Computed values

At the hybrid DFT (HSE06) level, neutral interstitial Mo in Mo2 S3 Se1 (P-6m2) (36-atom simulation cell) (remark: doubtful) shows a net spin moment of the cell of 0.500 μB and a largest spin moment on one atom of 1.799 μB.

According to DFT (PBEsol), Cd incorporated on the Hg sublattice in Br4 Cr1 Cs2 Hg2 (I4/mmm) (substitution level 1/8) has a net spin moment of the cell of 16 μB and a largest spin moment on one atom of 3.470 μB.

At the DFT (LDA) level, Sb incorporated on the S sublattice in B3 BeS (substitution level 1/27) (remark: doubtful: the moment doesn't fit the electron count, so bands are partly filled on this k-mesh) shows a net spin moment of the cell of 0.704 μB and a largest spin moment on one atom of 0.157 μB.

At the DFT (PBEsol) level, a neutral Al vacancy (site 3 of 4) in InAl2PAs2 (P3m1) (48-atom cell) (remark: doubtful) shows a net spin moment of the cell of 0.974 μB.

At the r²SCAN+D3(BJ)-ATM level, Na substituting for Cd in CdAl2SnO6 (R3) (1 in 7) (remark: doubtful) shows a net spin moment of the cell of 0.499 μB and a largest spin moment on one atom of 0.023 μB.

According to r²SCAN+rVV10, neutral interstitial Te in Mg1 Mn1 O6 Te1 (P312) (27-atom simulation cell) (remark: not the ground state) has a net spin moment of the cell of 7 μB and a largest spin moment on one atom of 2.348 μB.

At the hybrid DFT (HSE06) level, Ir substituting for Co in ZrCo4Au (F-43m) (1 in 16) (remark: doubtful) shows a net spin moment of the cell of 27.56 μB.

At the TASK level, Zn incorporated on the Fe sublattice in Fe1 Nb1 O6 Sr2 (Fm-3m) (substitution level 1/4) (remark: not the ground state; doubtful: the moment doesn't fit the electron count, so bands are partly filled on this k-mesh) shows a net spin moment of the cell of 14.34 μB and a largest spin moment on one atom of 4.108 μB.